Computed values

compound & case & functional & remark & result \\
\hline
adsorbate-free Ru(0001) & surface Ru atom (bonded to 9 Ru, and to N of the adsorbate; 0.1 Å above the adsorbate-free surface's top heavy atom; one of 2 alike) beside intact adsorbed N2O, coverage = 0.99/nm2 & r2SCAN ΔSCF on r2SCAN+rVV10 geometries & at best metastable, as a reacted form is lower & ruthenium 3d5/2 electron binding energy below the Fermi level after calibration against a single experimental peak 279.82 eV; Ru 3d5/2 chemical shift referenced to the substrate's own Ru 3d5/2 line -0.17 eV; initial-state contribution to the Ru 3d5/2 core-level shift relative to the substrate peak -0.08 eV; relaxation contribution to the Ru 3d5/2 chemical shift with respect to the substrate peak -0.09 eV \\
pristine RuAl (110) facet & surface Ru atom (bonded to 6 Al and 4 Ru, and to O of the adsorbate; level with the adsorbate-free surface's top heavy atom; one of 4 alike) beside reacted O3 (split into 3 × O (on Al and Ru)), coverage = 1.00/nm2 & PBEsol ΔSCF on r2SCAN+rVV10 geometries & its lab check passed, but had no case like this; its calibration, in a metal, may not carry over; other products may be lower & ruthenium 3d5/2 electron binding energy below the Fermi level after calibration against a single experimental peak 279.00 eV \\